r²SCAN+rVV10 run on MgZrIrAl (space group F-43m) finished: calculated energy band gap = 1.17 eV
HSE06 hybrid DFT run on YScAg2 (space group P4/mmm) finished: calculated energy band gap = 0.00 eV
HSE06 hybrid DFT run on YGaAl2N4 (space group Pmm2), +3.6% uniaxial strain along [010] finished: calculated energy band gap = 3.25 eV
GW (G₀W₀@HSE06) run on SrLa2Se2F4 (space group I4/mmm) finished: calculated energy band gap = 3.14 eV